cubic V₂HfSi (space group Fm3̄m), neutral vanadium monovacancy, 32-atom cell, from the pure elements by DFT-PBEsol (remark: doubtful) => defect formation energy 0.7 eV
orthorhombic CsNbWO₆ (space group Imma), neutral W monovacancy, 36-atom cell, from the pure elements by DFT-PBEsol => defect formation energy 19.0 eV
trigonal In₄Se₃S (space group P3m1), neutral S monovacancy, 32-atom cell, from the pure elements by PBE+D3(BJ) => defect formation energy 2.7 eV
rhombohedral Cr₂Se₃ (space group R3̄), neutral interstitial O, 30-atom cell, Se-rich by DFT-PBEsol => defect formation energy -0.5 eV
orthorhombic Ge₇Si (space group Pmm2), neutral Ge monovacancy (site 4 of 5), under +3% of biaxial strain in the (100) plane ({110} on the underlying cubic axes), 32-atom cell, Si-rich by DFT-PBEsol => defect formation energy 3.2 eV
rhombohedral GeSi₇ (space group R3m), neutral Si monovacancy (site 6 of 7), 32-atom cell, Ge-rich by PET-OMat-S (machine-learned potential) => defect formation energy 3.4 eV
monoclinic HfZr₇N₈ (space group C2/m), neutral interstitial H, 32-atom cell, from the pure elements by DFT-PBE => defect formation energy 1.4 eV
SnPbSSe, neutral S-on-Se antisite in a sheet, 36-atom cell, from the pure elements by DFT (LDA) => defect formation energy -0.3 eV
rhombohedral GeBi₂Te₄ (space group R3m), neutral Ge-on-Bi antisite (site 2 of 2), 28-atom cell, from the pure elements by r²SCAN+rVV10 => defect formation energy 0.5 eV
monoclinic SnGe₂SiO₈ (space group P2), neutral O monovacancy (site 4 of 4), 24-atom cell, from the pure elements by revTPSS (remark: doubtful: it includes the strain energy of another functional's geometry) => defect formation energy 3.8 eV
In3Ga2P3Sb2 (space group Cm), neutral In-on-Ga antisite (site 1 of 2), 30-atom cell, from the pure elements by DFT-PBE => defect formation energy 0.0 eV
monoclinic SnCuO₂ (space group Pm), neutral Cu monovacancy (site 1 of 3), 24-atom cell, from the pure elements by WC (remark: doubtful: it includes the strain energy of another functional's geometry) => defect formation energy 1.2 eV
willemite-II Si₃N₄ (space group I4̄3d), neutral N monovacancy, 28-atom cell, Si-rich by DFT-PBE => defect formation energy 3.4 eV
rhombohedral InGaAl₂O₆ (space group R3), neutral In-on-Ga antisite, 40-atom cell, from the pure elements by PET-OMat-S (machine-learned potential) => defect formation energy 1.0 eV
trigonal Mo₂Ta₂S₇Se (space group P3m1), neutral Mo monovacancy (site 2 of 2), 36-atom cell, from the pure elements by DFT (LDA) (remark: doubtful: it includes the strain energy of another functional's geometry) => defect formation energy 6.3 eV
tetragonal Sn₂GeSi₅ (space group P4̄2m), neutral Si self-interstitial, 32-atom cell, from the pure elements by optB88-vdW (remark: doubtful: it includes the strain energy of another functional's geometry) => defect formation energy 3.7 eV
orthorhombic Ba₂SnTiO₆ (space group Amm2), neutral Ti self-interstitial, 30-atom cell, from the pure elements by MACE-MPA-0+D3(BJ) (machine-learned potential) => defect formation energy 4.0 eV
monoclinic In₅P₄Sb (space group Cm), neutral P monovacancy (site 1 of 4), 30-atom cell, from the pure elements by PBE+D3(BJ) (remark: doubtful: it includes the strain energy of another functional's geometry) => defect formation energy 2.4 eV
trigonal In₃PAsSb (space group P3m1), neutral As monovacancy, 24-atom cell, from the pure elements by PET-OMat-S (machine-learned potential) => defect formation energy 1.9 eV
monoclinic W₂Mo₂Se₇Te (space group Cm), neutral interstitial F, 24-atom cell, from the pure elements by PET-MAD-S 1.6 (machine-learned potential) (remark: doubtful: it includes the strain energy of another functional's geometry) => defect formation energy -0.8 eV
ReO3-type WO₃, neutral O monovacancy, 32-atom cell, W-rich by DFT-r2SCAN (remark: doubtful) => defect formation energy 0.8 eV
monoclinic Al₂PAs (space group Cm), neutral As monovacancy, under -3.6% of biaxial strain in the (11-20) plane ({110} on the underlying cubic axes), 36-atom cell, from the pure elements by MACE-MPA-0 (machine-learned potential) => defect formation energy 2.5 eV
cubic SnSi₃Ge₄ (space group P4̄3m), neutral Sn-on-Ge antisite, 32-atom cell, from the pure elements by PET-OMAD-S (machine-learned potential) => defect formation energy 0.3 eV
tetragonal HfWO₄ (space group P4/mmm), neutral W monovacancy, 24-atom cell, from the pure elements by DFT-PBEsol => defect formation energy -1.0 eV